Formula & System & Method & Remark & Bond strength (BDE, 0 K) [eV] \\
\hline
gas-phase dissociation EtC≡CEt → CH3CHCCCH2CH3 + H & parent molecule: 3-hexyne & ωB97M-V//ωB97X-D3(BJ) & not checked against measurements & 3.69 \\
gas-phase dissociation ZrCp(NMe2)3 → ZrCp(NMe2)2 + NMe2 & - & ωB97M-V//ωB97X-D3(BJ) & not checked against measurements & 3.54 \\